r2SCAN+SOC run on ScCu4Cd (F-43m), biaxial ε∥ = -2.4%, (110) plane finished: V/N = 13.8 Å^3/atom